Computed values

r2SCAN run on BaGa₂GeS₆ (P1) finished: lowest energy change on exchanging the positions of two dissimilar atoms = 0.16 eV
r2SCAN run on columbite MgNb₂O₆ finished: lowest energy change on exchanging the positions of two dissimilar atoms = 1.36 eV